First-principles data

Mg₄RhSc₅(101) surface (P4/mmm), 9.6 Å film
functional: AM05
theoretical VBM–CBM gap: 0.00 eV

InPd (Pm-3m), W_In, 1 in 16
functional: DFT (r2SCAN)
a-axis lattice constant: 3.263 Å
mean dopant–neighbour distance over the 8 closest atoms: 2.726 Å
relative change in volume per atom: -0.337 %

Ir₂Rh₇(11-20) surface (P-31m), 9.3 Å film
functional: DFT (LDA)
theoretical VBM–CBM gap: 0.00 eV

Rh8Ni (I4/mmm), (001) surface, 5.6 Å film
functional: HISS
theoretical VBM–CBM gap: 0.00 eV